First-principles data

r2SCAN ΔSCF on r2SCAN+rVV10 geometries gives an O atom (bonded to H and C; donating an H bond to F) of intact adsorbed CF3COOH on fluorinated (-111) surface of monoclinic HfO2 with 18.3 F atoms per nm² (coverage 0.76 per nm²) (remark: its lab check passed, but had no case like this; the surface is metastable, as it has a lower form; a bond of the surface opens) a core-level O 1s binding energy (from the vacuum level of the adsorbate-free surface, calibrated to one measured line) of 541.04 eV, a core-level O 1s binding-energy shift (relative to the substrate's own line) of 3.21 eV, an initial-state part of the O 1s shift (relative to the substrate's own line) of 1.50 eV and a final-state (screening) part of the O 1s shift (relative to the substrate's own line) of 1.71 eV.